{"formula": "Zr4CuC2N", "sg": "R-3m", "case": "(11-20) surface, 8.2 Å film", "xc": "SOGGA", "remark": "doubtful: it includes the strain energy of another functional's geometry", "surface formation energy [J m-2]": 2.65}
{"formula": "Ba2Mg2ScBi4", "sg": "C2/m", "case": "(001) surface, 21.6 Å film", "xc": "r2SCAN+SOC", "remark": "doubtful: it includes the strain energy of another functional's geometry", "surface formation energy [J m-2]": 0.45}
{"formula": "tetragonal RhPt4", "sg": "I4/m", "case": "(110) slab, 8.7 Å thick layer", "xc": "SOGGA", "remark": "doubtful: it includes the strain energy of another functional's geometry", "surface formation energy [J m-2]": 2.62}
{"formula": "rhombohedral CaAu2Al", "sg": "R-3m", "case": "(11-20) slab, 4.5 Å thick layer", "xc": "rev-vdW-DF2", "remark": "doubtful: it includes the strain energy of another functional's geometry", "surface formation energy [J m-2]": 0.99}
{"formula": "tetragonal Fe2Ir3Zn", "sg": "P4/mmm", "case": "(101) slab, 10.4 Å thick layer", "xc": "PET-OMat-S (machine-learned potential)", "surface formation energy [J m-2]": 2.15}
{"formula": "MgZnSe2", "sg": "Pmc21", "case": "(010) surface, 7.1 Å film", "xc": "r²SCAN", "surface formation energy [J m-2]": 0.48}
{"formula": "TaRu2Ge", "sg": "I4/mmm", "case": "(100) surface, 6.2 Å film", "xc": "GGA-PBEsol", "surface formation energy [J m-2]": 2.53}
{"formula": "monoclinic MgLa2ZrO6", "sg": "P2_1/c", "case": "(010) slab, 11.5 Å thick layer", "xc": "GGA-PBEsol", "surface formation energy [J m-2]": 1.17}
{"formula": "ScV4Ru5", "sg": "P4/mmm", "case": "(101) surface, 11.8 Å film", "xc": "PET-OMAD-S (machine-learned potential)", "surface formation energy [J m-2]": 2.71}
{"formula": "tetragonal LaCuAuGe2", "sg": "I-4m2", "case": "(100) slab, 6.4 Å thick layer", "xc": "SevenNet-0 (machine-learned potential)", "surface formation energy [J m-2]": 0.79}
{"formula": "monoclinic Ba2CaB2S6", "sg": "C2/m", "case": "(100) slab, 5.0 Å thick layer", "xc": "MS-PBEl", "remark": "doubtful: it includes the strain energy of another functional's geometry", "surface formation energy [J m-2]": 0.41}
{"formula": "monoclinic Ba3LaO4", "sg": "C2/m", "case": "(010) slab, 7.5 Å thick layer", "xc": "r²SCAN", "surface formation energy [J m-2]": 0.73}